orthorhombic Hf6MnN2V (space group Amm2, #38) was studied in GGA-PBEsol (remark: doubtful: the cell and its end members may not have kept one structure), where its mixing energy relative to Hf3MnN and Hf3VN in the Cmcm structure equals 18.38 meV atom⁻¹.